Q: What does PBEsol give for HfZrO₄ in I4₁/a?
A: The V/N is 10.9 Å3/atom.

Q: What does PBE give for PtPdSi2 in P21/m?
A: The density of states N(E) averaged over approximately EF ± 0.2 eV is 0.235 states/eV per atom.